Calculated properties

DFT (r2SCAN) run on amorphous InGaZnO4 quenched at 3 K/ps, O atom (bonded to 1 In, 1 Ga and 1 Zn; to 2 In, 1 Ga and 1 Zn without the defect; 2.66 Å from the defect) at an O vacancy (charge 0; the missing O was bonded to 1 In, 1 Ga and 2 Zn; nearest metals Zn at 1.4 Å, Zn at 1.7 Å, In at 2.3 Å, Ga at 2.7 Å and Ga at 3.1 Å) (remark: not checked against measurements; a learned potential made the glass; includes a lasting rearrangement of the glass; with the core hole its sign may differ) finished: initial-state O 1s core-level binding energy shift relative to the O average in the defect-free film = -0.22 eV, change in the atom's initial-state O 1s binding energy on introducing the defect = -0.26 eV